ωB97M-V//ωB97X-D3(BJ) predicts that the gas-phase dissociation GaH3(PMe3) → GaH2(PMe3) + H (remark: not checked against measurements) has a bond dissociation energy at 0 K of 3.46 eV. RPBE ΔSCF on r2SCAN+rVV10 geometries predicts that an F atom (bonded to 2 W of the surface) of reacted SF6 (split into FS (on W) and 5 × F (on W)) on clean W(110) (θ = 0.88 nm⁻²) (remark: its lab check passed, but had no case like this; other products may be lower) has a core-level F 1s binding energy (from the Fermi level, calibrated to one measured line) of 684.45 eV. HSE06-D3(BJ) predicts that the band of the scissor of NH2 bonded to Si (6 modes per cell) on β-Si$_3$N$_4$(10$\bar{1}$0) with 4.5 NH$_2$/nm² and 4.5 NH/nm² (simulation cell of 1.3 nm²) (remark: not checked against measurements) has an infrared intensity (per cell, field normal to the surface) of 130 km/mol. B2GP-PLYP-D3(BJ)//ωB97X-D3(BJ) predicts that the Sr + Br dissociation channel of the isolated SrBr molecule (remark: not checked against measurements) has a bond dissociation energy at 0 K of 3.73 eV.